Sn2As2Te5 (space group P-3m1); TASK; computed VBM–CBM gap: 0.25 eV
TiP-type HfAs (space group P6₃/mmc); LDA; density of states within about 0.2 eV of the Fermi energy: 0.264 states/eV per atom
Mg₆Te₅Se (space group C2/m), applied [001]–[010] shear of +1.2%; HSE06 (remark: doubtful); hole effective mass m_h* harmonically averaged over directions: 0.343 m0
ZnV₂S₆ (space group C2/m); rev-vdW-DF2; average Zn-site bond length (6 nearest neighbors): 2.488 angstrom
In₃Al₂As₅ (space group C2/m); r2SCAN; V/N: 21.1 Å³ per atom
MnAl₂Ge (space group Cmcm); PET-OMat-S (machine-learned potential) (remark: without LO-TO splitting); maximum zone-center phonon frequency (no LO-TO splitting): 350 1/cm
Co₆Sn₅Al (space group Cmmm), biaxially strained by +3.6% in the (010) plane; PBEsol; magnetization M: 0.30 μ_B/atom
orthorhombic barium metasilicate, biaxially strained by -2.4% in the (001) plane; r2SCAN; optical absorption threshold at 10 per micron: 6.628 eV; reflectance at 589 nm: 7.131 %; refractive index at a wavelength of 589 nm: 1.729; absorption index k at 589 nm: 0.000; refractive index at a wavelength of 193 nm: 2.136; absorption index k at 193 nm: 0.092; vs lab value: unstrained BaSiO3 (P212121): refractive index = 1.67
FeGe₄O₄ (space group Ibam); LDA; density of states within about 0.4 eV of the Fermi energy: 0.277 states/eV per atom
Sc₂PbSb (space group Cmcm); MACE-MPA-0 (machine-learned potential); formation energy: -0.63 eV atom⁻¹
Sr4TeSe3 (space group Imma); LDA (remark: doubtful: it includes the strain energy of another functional's geometry); ΔE relative to the P4/mmm configuration: -1.783 meV/atom
CdMg₅ (space group P6̄2m); HSE06; computed VBM–CBM gap: 0.00 eV